Crystal & Space group & Method & Result \\
\hline
CoSnCl6 & R-3 & HSEsol & calculated energy band gap 3.39 eV \\
tetragonal Mg$_3$Pd$_4$Ti & P4/mmm & PBEsol & bulk modulus B$_0$ 100 GPa \\